Simulation summary

Crystal, Symmetry, Case, Method, EA [eV]
Ba2HgAsSb, #11, "(010) surface, thickness t = 7.1 Å", optB88-vdW, 3.25